Calculated properties

amorphous SiO2 with a surface OH density of 4.1 nm⁻², etch step (*O)Si(OH)3 + H2O(g) + NH3(g) → *OH + NH3(g) + Si(OH)4(g) (H2O breaking the last Si-O back bond, with NH3 as the proton's relay; once the site has reacted with 2 H2O), Si site with initial Si-O bond lengths of 1.60, 1.61, 1.63 and 1.64 Å, cleavage of the 1.63 Å bond, 1.45 nm² surface cell by transition-state theory on HSE06-D3(BJ)//r2SCAN+rVV10 with a ωB97M-V cluster correction (remark: r2SCAN+rVV10 missed its lab check on barriers; a higher saddle may lie on the way; one patch of a glass that a learned potential made; one site of one small amorphous model; the products lie above the transition state; the reference surface relaxed to a lower form; the surface is metastable, as it has a lower form) => log₁₀ of the surface reaction rate constant k (s⁻¹) from the adsorbed state at 25 °C -9.6, log₁₀ of the surface reaction rate constant k (s⁻¹) from the adsorbed state at 250 °C -0.3, log₁₀ of the surface reaction rate constant k (s⁻¹) from the adsorbed state at 600 °C 4.7